| Formula | Symmetry | Case | Method | Remark | Result |
|---|---|---|---|---|---|
| GaAs (gallium arsenide) | F-43m | substitutional C on the As site at the Ga-core 90° Shockley partial, Burgers vector 1/6⟨112⟩, line along ⟨110⟩, glide plane (111), core structure: glide set, with the double-period reconstruction, one defect per 16.0 Å of line | r2SCAN | - | d_min(C–X) in bulk, X = any neighboring atom, charge state -1 2.04 Å; Löwdin charge of C in the bulk, charge state -1 -0.75 e |
| wurtzite Al0.75Sc0.25N alloyed with In at 4.17% of the cation sites | - | stress-free, one quasi-random Al34Sc12In2N48 cell | r2SCAN | - | stiffened longitudinal acoustic velocity along c 9.10 km/s |
| Ge:N (Fd-3m, [N] = 2.0×10²⁰ cm⁻³, 0.463% of Ge sites) | - | periodic array of neutral dopants, at the undoped r2SCAN lattice, no spin-orbit coupling, conduction band edge taken at L | r2SCAN | not checked against measurements | Γ-valley offset from the conduction band edge in the undoped material -0.061 eV; EΔ − E_CBM (undoped, valley at k = 0.81 kX) 0.346 eV; Δ(E_valley − Ec), doped minus undoped, for the CB valley at 0.81 of Γ→X -0.040 eV |
| gas-phase dissociative ionization e⁻ + SrMe2 → SrMe + CH3⁺ + 2 e⁻ | - | - | B2GP-PLYP-D3(BJ)//ωB97X-D3(BJ) | not checked against measurements | thermochemical threshold Eth(0 K) 11.65 eV |
| gaseous Ge(NMe2) | - | name: (dimethylamido)germanium | ωB97M-V//ωB97X-D3(BJ) | not checked against measurements; a ground state's spin is unsure | EA_adiab 0.27 eV; anion vertical detachment energy 0.54 eV |
| HfO2 (monoclinic, (001) orientation) on SiO2 (amorphous) | - | O atom (bonded to 1 Si at 1.65 Å and 2 Hf at 2.11 to 2.37 Å; 1.6 Å from the defect's centre; 0.1 Å into the amorphous SiO2 from the interface) at an O vacancy with added 2 H (charge +2; 0.1 Å into the monoclinic HfO2 from the interface) in a stack | PBEsol ΔSCF on HSE06 geometries | atoms' shifts narrowly missed their lab check; one small model of the interface | XPS binding-energy shift of O 1s from the same atom's defect-free value 0.89 eV; O 1s initial-state shift referenced to the same atom without the defect 0.96 eV; core-hole screening contribution to the O 1s shift with respect to the same atom in the absence of the defect -0.07 eV |
| MoP (molybdenum phosphide) | P-6m2 | WC-type structure, in tension along [10-10], other stresses relaxed | PBEsol | not checked against measurements | engineering tensile strain at peak stress 18.4 % |
| alpha-diplatinum silicide | - | - | HSE06 | not checked against measurements | combined area of the spin-up and spin-down Fermi surfaces 27.9 Å⁻²; Fermi velocity averaged over the Fermi surface 13.6 ×10⁵ m/s; density of states at the Fermi level 0.205 states/(eV atom) |